Relaxed structures from a DFT study of N on O's site next to Ti on In's site in In2O3 (Ia-3)

They can include metastable forms, forms that only their symmetry keeps from distorting, and reference structures, such as a clean host or a free molecule. Many lattices were held, and may come from another functional. Learned potentials proposed many of the starting structures, and made any amorphous part.

A supercell with the defect (31 In, 1 N, 47 O and 1 Ti atoms, charge +3, net moment 1 μB), relaxed in r2SCAN:
80
Lattice="0 10.157 0 0 0 -10.157 -10.157 0 0" pbc="T T T"
In -0.039 0.091 -10.065
In -10.123 5.031 -10.084
In -2.621 7.358 -10.045
In -7.501 7.863 -10.033
O -6.527 1.332 -9.206
O -3.63 3.75 -9.202
O -1.427 8.86 -9.155
O -8.712 6.389 -9.14
O -1.008 1.486 -8.804
O -9.162 3.612 -8.814
O -1.349 6.074 -8.797
O -4.135 6.5 -8.788
O -6.015 8.745 -8.776
O -8.806 9.165 -8.846
O -3.752 0.976 -8.738
O -6.403 4.106 -8.738
In -5.079 2.54 -7.971
In -10.154 7.62 -7.947
In -7.274 0.006 -7.628
In -2.229 0.033 -7.592
In -7.927 5.05 -7.595
In -2.884 5.075 -7.621
In -10.156 2.541 -7.26
In -5.078 7.615 -7.233
O -8.821 0.941 -6.519
O -1.34 4.125 -6.514
O -6.422 6.061 -6.491
O -3.738 9.178 -6.495
O -6.043 1.423 -6.435
O -4.116 3.655 -6.433
O -9.193 6.518 -6.373
O -0.961 8.722 -6.377
O -1.416 1.333 -6.037
O -8.732 3.737 -6.047
O -3.635 6.398 -6.017
O -6.53 8.84 -6.016
In -10.15 0.018 -5.084
In -5.053 0.016 -5.097
In -7.591 2.205 -5.118
In -2.565 2.866 -5.119
In -0.001 5.046 -5.1
In -5.108 5.062 -5.096
In -7.601 7.292 -5.075
In -2.564 7.952 -5.087
O -3.616 1.32 -4.104
O -6.541 3.754 -4.106
O -1.402 6.439 -3.981
O -8.762 8.785 -3.932
O -9.173 1.429 -3.764
O -0.98 3.651 -3.764
O -6.372 0.986 -3.68
O -3.783 4.091 -3.681
O -6.088 6.503 -3.722
O -4.075 8.73 -3.724
O -8.936 6.154 -3.598
O -1.234 9.06 -3.588
Ti -0.025 7.588 -3.169
In -5.077 2.539 -2.887
In -7.888 0.09 -2.596
In -2.263 4.984 -2.599
In -7.279 5.08 -2.533
In -2.876 10.149 -2.53
In -10.155 2.542 -2.223
In -5.075 7.616 -2.205
O -1.334 0.977 -1.427
O -8.816 4.098 -1.428
O -3.559 6.107 -1.402
O -6.592 9.123 -1.395
O -4.113 1.42 -1.347
O -6.039 3.655 -1.346
N -0.447 7.065 -1.31
O -9.684 8.062 -1.294
O -8.754 1.242 -0.997
O -1.402 3.834 -0.997
O -6.426 6.395 -0.962
O -3.723 8.832 -0.958
In -5.11 0.025 -0.001
In -2.562 2.217 -0.012
In -7.599 2.872 -0.008
In -5.039 5.052 -0.002

A supercell with the defect (31 In, 1 N, 47 O and 1 Ti atoms, charge +3, net moment 1 μB), relaxed in HSE06:
80
Lattice="0 10.157 0 0 0 -10.157 -10.157 0 0" pbc="T T T"
In -5.111 0.029 -10.153
In -5.04 5.05 -10.153
In -0.044 0.106 -10.054
In -10.116 5.025 -10.082
In -2.633 7.36 -10.038
In -7.49 7.863 -10.025
O -6.53 1.331 -9.199
O -3.629 3.753 -9.195
O -1.432 8.863 -9.156
O -8.704 6.388 -9.141
O -8.812 9.161 -8.853
O -1.017 1.491 -8.802
O -9.155 3.611 -8.816
O -1.345 6.08 -8.808
O -4.131 6.498 -8.781
O -6.02 8.748 -8.769
O -3.755 0.985 -8.736
O -6.401 4.097 -8.735
In -5.079 2.54 -7.963
In -10.154 7.621 -7.951
In -7.278 0.007 -7.625
In -2.235 0.031 -7.592
In -7.923 5.052 -7.595
In -2.88 5.076 -7.619
In 0.001 2.543 -7.263
In -5.079 7.615 -7.227
O -8.824 0.946 -6.521
O -1.337 4.12 -6.516
O -6.419 6.063 -6.485
O -3.742 9.175 -6.49
O -6.051 1.423 -6.431
O -4.107 3.655 -6.43
O -9.188 6.519 -6.378
O -0.968 8.722 -6.381
O -8.732 3.739 -6.056
O -1.418 1.332 -6.046
O -3.634 6.399 -6.019
O -6.533 8.839 -6.017
In -10.154 0.021 -5.089
In -5.055 0.017 -5.094
In -7.593 2.211 -5.118
In -2.564 2.861 -5.117
In -10.156 5.044 -5.105
In -5.106 5.059 -5.094
In -7.599 7.291 -5.075
In -2.567 7.953 -5.087
O -3.617 1.318 -4.096
O -6.54 3.755 -4.099
O -1.397 6.437 -3.981
O -8.767 8.788 -3.931
O -9.169 1.428 -3.767
O -0.986 3.651 -3.767
O -6.374 0.994 -3.68
O -3.783 4.084 -3.682
O -6.092 6.5 -3.718
O -4.071 8.732 -3.721
O -8.933 6.155 -3.611
O -1.237 9.058 -3.597
Ti -0.024 7.586 -3.182
In -5.078 2.539 -2.882
In -7.885 0.092 -2.6
In -2.266 4.981 -2.602
In -7.278 5.079 -2.53
In -2.878 10.149 -2.526
In 0.001 2.541 -2.227
In -5.075 7.615 -2.205
O -1.337 0.984 -1.422
O -8.813 4.089 -1.428
O -3.551 6.108 -1.397
O -6.599 9.125 -1.388
O -4.11 1.42 -1.343
O -6.042 3.656 -1.342
N -0.427 7.061 -1.334
O -9.685 8.047 -1.319
O -8.761 1.237 -1.004
O -1.396 3.836 -1.005
O -6.415 6.398 -0.962
O -3.735 8.83 -0.959
In -2.565 2.223 -0.012
In -7.597 2.869 -0.007

A supercell with the defect (31 In, 1 N, 47 O and 1 Ti atoms, charge +3, net moment 1 μB), relaxed in PBEsol:
80
Lattice="0 10.157 0 0 0 -10.157 -10.157 0 0" pbc="T T T"
In -0.038 0.098 -10.058
In -10.121 5.041 -10.095
In -2.605 7.35 -10.06
In -7.496 7.868 -10.029
O -6.525 1.334 -9.204
O -3.632 3.751 -9.2
O -1.421 8.861 -9.154
O -8.711 6.395 -9.138
O -1.012 1.489 -8.801
O -9.162 3.621 -8.817
O -1.345 6.075 -8.794
O -4.126 6.503 -8.793
O -6.013 8.75 -8.774
O -8.804 9.166 -8.845
O -3.749 0.98 -8.742
O -6.404 4.106 -8.741
In -5.078 2.541 -7.973
In -10.153 7.622 -7.947
In -7.272 0.007 -7.626
In -2.227 0.033 -7.592
In -7.929 5.053 -7.595
In -2.884 5.078 -7.622
In -10.155 2.544 -7.26
In -5.076 7.614 -7.233
O -8.821 0.942 -6.516
O -1.342 4.121 -6.513
O -6.424 6.065 -6.488
O -3.736 9.176 -6.493
O -6.044 1.422 -6.436
O -4.114 3.658 -6.436
O -9.191 6.518 -6.371
O -0.964 8.723 -6.376
O -8.734 3.738 -6.051
O -1.411 1.332 -6.039
O -3.639 6.399 -6.02
O -6.528 8.84 -6.018
In -10.149 0.014 -5.08
In -5.051 0.017 -5.097
In -7.592 2.205 -5.119
In -2.565 2.865 -5.121
In -0.003 5.047 -5.1
In -5.111 5.061 -5.098
In -7.604 7.296 -5.072
In -2.564 7.951 -5.086
O -3.616 1.319 -4.1
O -6.541 3.753 -4.103
O -1.409 6.433 -3.979
O -8.765 8.782 -3.916
O -9.17 1.427 -3.763
O -0.983 3.65 -3.765
O -6.373 0.99 -3.686
O -3.784 4.086 -3.69
O -6.095 6.501 -3.722
O -4.072 8.731 -3.725
O -8.943 6.154 -3.595
O -1.233 9.055 -3.585
Ti -0.034 7.577 -3.162
In -5.077 2.539 -2.888
In -7.885 0.091 -2.596
In -2.265 4.981 -2.601
In -7.281 5.079 -2.535
In -2.874 10.147 -2.531
In -10.156 2.54 -2.223
In -5.075 7.615 -2.206
O -1.333 0.977 -1.423
O -8.815 4.095 -1.429
O -3.566 6.101 -1.404
O -6.588 9.125 -1.39
O -4.11 1.416 -1.35
O -6.041 3.659 -1.348
N -0.462 7.046 -1.31
O -9.703 8.037 -1.286
O -8.755 1.244 -0.999
O -1.4 3.83 -1.002
O -6.427 6.399 -0.966
O -3.721 8.827 -0.963
In -5.106 0.026 -0.001
In -2.563 2.219 -0.014
In -7.598 2.875 -0.008
In -5.039 5.055 -0.002

A supercell with the defect (31 In, 1 N, 47 O and 1 Ti atoms, charge +3, net moment 1 μB), relaxed in RPBE:
80
Lattice="0 10.157 0 0 0 -10.157 -10.157 0 0" pbc="T T T"
In -0.034 0.091 -10.065
In -10.126 5.039 -10.093
In -2.602 7.35 -10.062
In -7.501 7.867 -10.033
O -6.536 1.328 -9.211
O -3.62 3.755 -9.206
O -1.43 8.866 -9.154
O -8.705 6.386 -9.141
O -1.007 1.498 -8.809
O -9.166 3.606 -8.821
O -1.342 6.072 -8.784
O -4.133 6.511 -8.8
O -6.005 8.741 -8.782
O -8.806 9.167 -8.835
O -3.755 0.973 -8.737
O -6.399 4.112 -8.736
In -5.078 2.541 -7.98
In -10.152 7.623 -7.944
In -7.271 0.005 -7.629
In -2.225 0.036 -7.593
In -7.931 5.047 -7.595
In -2.886 5.078 -7.623
In -10.155 2.541 -7.256
In -5.076 7.614 -7.233
O -8.827 0.933 -6.526
O -1.335 4.129 -6.523
O -6.422 6.063 -6.501
O -3.739 9.178 -6.505
O -6.037 1.431 -6.433
O -4.121 3.648 -6.432
O -9.196 6.528 -6.362
O -0.958 8.712 -6.366
O -1.42 1.327 -6.031
O -8.725 3.741 -6.042
O -3.627 6.39 -6.014
O -6.54 8.848 -6.013
In -10.148 0.012 -5.076
In -5.048 0.016 -5.1
In -7.591 2.198 -5.12
In -2.566 2.87 -5.121
In -0.002 5.048 -5.096
In -5.114 5.061 -5.1
In -7.605 7.297 -5.073
In -2.563 7.95 -5.087
O -3.604 1.315 -4.105
O -6.553 3.757 -4.108
O -1.413 6.437 -3.979
O -8.758 8.779 -3.918
O -9.173 1.436 -3.766
O -0.979 3.641 -3.768
O -6.366 0.98 -3.674
O -3.789 4.096 -3.679
O -6.089 6.511 -3.73
O -4.077 8.721 -3.733
O -8.947 6.146 -3.573
O -1.228 9.065 -3.564
Ti -0.032 7.581 -3.154
In -5.077 2.539 -2.891
In -7.89 0.087 -2.592
In -2.26 4.985 -2.599
In -7.283 5.081 -2.538
In -2.873 10.146 -2.533
In -10.156 2.541 -2.22
In -5.075 7.615 -2.206
O -1.324 0.971 -1.436
O -8.826 4.102 -1.438
O -3.572 6.104 -1.414
O -6.583 9.122 -1.399
O -4.113 1.427 -1.348
O -6.038 3.649 -1.346
N -0.47 7.061 -1.296
O -9.694 8.057 -1.27
O -8.742 1.24 -0.992
O -1.412 3.836 -0.994
O -6.441 6.392 -0.967
O -3.707 8.833 -0.963
In -5.108 0.025 -0.008
In -2.56 2.215 -0.017
In -7.599 2.876 -0.012
In -5.037 5.055 -0.009
